Simulation summary

- Be4TeSe3(110) slab (I-42m, No. 121): band alignment in G0W0 (on r²SCAN's bands) G0W0 ionization potential 7.02 eV
- LaAc2O3Br3 (C2/m): r²SCAN V/N 23.0 Å3/atom
- Ba-Rh-Pt compound Ba4RhPt3 (P-3m1, No. 164), (0001) slab: r²SCAN surface energy 0.73 J m-2
- Na-Ag-Bi compound Na3Ag3Bi2 (R-3m, No. 166): HSE computed E_gap 0.47 eV
- elpasolite Cs2NaBiCl6: vdW-DF3-opt2 magnetic moment 0.00 μ_B/atom
- Cs-Pd-Pb compound CsPd3Pb5 (P6/mmm, No. 191): r²SCAN+rVV10 magnetic moment 0.00 μ_B/atom
- SmPt2B2C (P4/mmm): r²SCAN E_form -0.68 eV per atom
- molybdenum sulfide (MoS3) (P21/m, No. 11), without spin polarization: r²SCAN+rVV10 E_form -0.43 eV per atom; vs experiment: MoS3 (phase not stated): formation enthalpy -61.2 kcal/mol (298 K)